Simulation summary

Task: estimate the DD-PBE0 + transition-state theory with r2SCAN prefactors result for oxygen vacancy (V_O) in a-Ga₂O₃ (180-atom cell, configuration 2) (remark: a learned potential made the glass; not checked against measurements).
Answer: log₁₀ Dq (cm² s⁻¹), q = +2, at 100 °C -26.1, log₁₀ Dq (cm² s⁻¹), q = +2, at 200 °C -20.8, log₁₀ Dq (cm² s⁻¹), q = +2, at 300 °C -17.5 and log₁₀ Dq (cm² s⁻¹), q = +2, at 400 °C -15.2

Q: What does HISS + transition-state theory with r2SCAN prefactors give for oxygen vacancy, low-density amorphous InGaZnO₄, 5.53 g/cc (168-atom cell, configuration 6) (remark: a learned potential made the glass; not checked against measurements)?
A: The log₁₀ Dq (cm² s⁻¹), q = +2, at 100 °C is -23.6, the log₁₀ Dq (cm² s⁻¹), q = +2, at 200 °C is -19.0, the log₁₀ Dq (cm² s⁻¹), q = +2, at 300 °C is -16.0 and the log₁₀ Dq (cm² s⁻¹), q = +2, at 400 °C is -13.9.

Q: What does r2SCAN + transition-state theory give for V_O in a-In-Ga-Zn-O (In:Ga:Zn = 2:3:1) (174-atom cell, configuration 1) (remark: a learned potential made the glass; not checked against measurements)?
A: The log₁₀ Dq (cm² s⁻¹), q = +2, at 100 °C is -23.7, the log₁₀ Dq (cm² s⁻¹), q = +2, at 200 °C is -18.8, the log₁₀ Dq (cm² s⁻¹), q = +2, at 300 °C is -15.7 and the log₁₀ Dq (cm² s⁻¹), q = +2, at 400 °C is -13.5.

Task: estimate the HISS + transition-state theory with r2SCAN prefactors result for interstitial hydrogen in amorphous gallium zinc oxide (Ga:Zn = 1:5) (mean across samples) (remark: a learned potential made the glass; the activation energy is too high, to judge by measurements).
Answer: log₁₀ Dq (cm² s⁻¹), q = +1, at 100 °C -19.3, log₁₀ Dq (cm² s⁻¹), q = +1, at 200 °C -15.4, log₁₀ Dq (cm² s⁻¹), q = +1, at 300 °C -12.9 and log₁₀ Dq (cm² s⁻¹), q = +1, at 400 °C -11.2